Computed values

Q: What does scalar-relativistic ωB97M-V give for an isolated pair of neutral N and Te atoms (lowest electronic state found, relative to the separate atoms) (remark: not checked against measurements)?
A: The interaction potential at an internuclear distance of 1.6 Å is -1.130 eV and the interaction potential at an internuclear distance of 1.8 Å is -2.567 eV.

Q: What does transition-state theory on HSE06-D3(BJ)//r2SCAN+rVV10 give for bis(tert-butylimido)bis(dimethylamido)molybdenum adsorbed on a full inhibitor layer of bis(dimethylamino)dimethylsilane (bound by SiMe2(NMe2)2 + H* → SiC4H12N* + C2H7N; 2.1 per nm²) on amorphous SiO2 with 4.1 OH per nm² (1.45 nm² cell) (remark: not checked against measurements; one patch of a glass that a learned potential made; the slab has a lower form; with estimated vibrations)?
A: The log10 of the molecular desorption rate constant in s⁻¹ at 150 °C is 10.7 and the log10 of the molecular desorption rate constant in s⁻¹ at 250 °C is 12.5.

Task: estimate the CCSD(T)//ωB97X-D3(BJ) result for the gas-phase dissociation GeH2(CO) → GeH(CO) + H (remark: not checked against measurements).
Answer: BDE(0 K) 2.79 eV

Q: What does HSE06 give for O at an interstitial site in amorphous Ga-Zn oxide (Ga:Zn = 2:1 at. ratio) (site giving a peroxo group in the 0 state, bound through one O to two Ga at 2.04 and 2.21 Å and through the other to Zn at 1.94 Å and Ga at 2.03 Å) (remark: a learned potential made the glass; not checked against measurements, and a related check on crystals missed; the RPA puts such levels lower in energy; one site in one model)?
A: The Ec − ε(0/2-) is 1.73 eV.